DFT results

Crystal	Symmetry	System	Functional	Remark	Result
CuCl(110) surface	-	reaction Cu* + Cl* + CF3COOH(g) → Cu vacancy + Cu(CF3COO)(g) + HCl(g) at a top Cu atom (originally bonded to 3 Cl), lateral cell area of 1.60 nm²	HSE06-D3(BJ)//r²SCAN+rVV10	r2SCAN+rVV10 missed its lab check on which materials etch; the whole slab distorted, so it may not be the real surface	overall reaction energy, normalized per atom removed 3.57 eV
rearranged bare monoclinic ZrO2(001) after adsorption of 2.8 HCl/nm²	-	reaction HCl(g) → HCl(surface, split or whole), lateral cell area of 1.07 nm²	HSE06//r²SCAN+rVV10	not checked against measurements; a rebuilt layer, which a real surface needn't reach	mean energy of reaction for building up this coverage from zero -1.76 eV; avg. reaction energy, initial coverage 0.9 nm⁻², final coverage as stated -1.43 eV
the first transition state in the aqueous oxidation of the Si-Sb bond of SiF3-SbH2 (a cluster model of antimony-doped silicon) by H2O2	-	3 further explicit waters, etchant at 1 mol/L, multistep oxidation; at this point: Si-O forms and H transfer	B3LYP-D4/C-PCM	-	distance between the central Si and the leaving Sb 2.593 angstrom; magnitude of the imaginary wavenumber 420 cm-1; r(Si–O, forming) 1.916 angstrom; attack angle relative to the bond to the leaving group 91 degrees
TaN	P-6m2	WC-type structure, in shear on (11-20) along [0001], other stresses relaxed	r2SCAN	-	shear modulus G at small strain 251 GPa